optB88-vdW//rev-vdW-DF2 gives CH3C* → CH3* + C* on Hf/N-terminated HfN(100) (remark: not checked against measurements; the program warned about an electronic state) a ΔE of reaction with adsorbates at infinite separation of -0.27 eV.
rev-vdW-DF2 gives the reaction Zn(iPr-amd)(C2H5)* → Zn(C2H5)* + iPr-amd* on Co(0001) (iPr-amd: N,N'-diisopropylacetamidinate) (remark: this method puts whole depositions too far uphill) a ΔE of reaction with adsorbates at infinite separation of -0.38 eV.
r2SCAN+rVV10//rev-vdW-DF2 gives the reaction CHC* → CH* + C* on Si-terminated hexagonal MoSi2(10-11) (remark: not checked against measurements) a ΔE of reaction with adsorbates at infinite separation of 0.13 eV.
rev-vdW-DF2 gives the reaction Mo(CH2CHCH2)Cp(CO)2* → Mo(CH2CHCH2)(CO)2* + (Cp)* on Mo(321) (remark: this method puts whole depositions too far uphill) a ΔE of reaction with adsorbates at infinite separation of -1.44 eV.
RPBE//r2SCAN+rVV10 gives the reaction C2H5* → H* + C2H4(g) (β-hydride elimination; the group's β H atom goes to a surface As atom that is bonded to its site) at a threefold atom at the trench's edge and the dimer atom that it bears (Ga-C2H5 and bare As) on otherwise pristine GaAs(001)-(2×4)β2 (periodic surface cell, 2.55 nm²) (remark: not checked against measurements) a ΔE_rxn (separated products) of 1.05 eV, a reaction energy to the adsorbed products, before desorption of 1.16 eV and an energy of desorption of the gaseous product of -0.11 eV.
rev-vdW-DF2 gives the elementary step SiH2OCH(CH2N(CH3)2)(CH3)* → dmap* + SiH2* on NiSi(111) with Ni/Si termination (dmap: 1-dimethylamino-2-propoxide) (remark: not checked against measurements) a ΔE of reaction with adsorbates at infinite separation of -0.47 eV.
r2SCAN+rVV10//rev-vdW-DF2 gives the TiF* ⟶ Ti* + F* dissociation on the Si-terminated (111) facet of TiSi2 (C54 phase) (remark: this method puts whole depositions too far uphill) a ΔE of reaction with adsorbates at infinite separation of 0.96 eV.
ωB97M-V//r2SCAN+rVV10 predicts that the reaction O-H* + Ru(C6H6)(chd) → O-Ru(chd)(C6H6·H)* (Ru(C6H6)(chd) = (benzene)(1,3-cyclohexadiene)ruthenium) on OH-terminated amorphous SiO2 (4.1 OH nm⁻²) (simulation cell cross-section 1.45 nm²) (remark: not checked against measurements; one patch of a glass that a learned potential made; the slab has a lower form) has a reaction energy with the products still adsorbed, referenced to the separated reactants of -0.15 eV.
r2SCAN+rVV10//rev-vdW-DF2 predicts that CH3NH(ads) → CH2NH(ads) + H(ads) on Ni-terminated δ-Ni2Si(100) (axes b < a < c) (remark: not checked against measurements) has a ΔE of reaction with adsorbates at infinite separation of 0.49 eV.
optB88-vdW//rev-vdW-DF2 gives the reaction W(OH)F4* → WF4* + OH* on Si-terminated tetragonal WSi2(112) (remark: this method puts whole depositions too far uphill) a ΔE of reaction with adsorbates at infinite separation of -0.22 eV.
rev-vdW-DF2 gives the reaction CHCC* → CH* + C2* on Ru(0001) (remark: not checked against measurements) a ΔE of reaction with adsorbates at infinite separation of -0.22 eV.
RPBE//rev-vdW-DF2 predicts that the reaction CH3N(C)CH2CH2NCH* → CH3N(C)CH2CH2N* + CH* on Al/Ni-terminated NiAl(110) (remark: not checked against measurements) has a ΔE of reaction with adsorbates at infinite separation of -0.26 eV.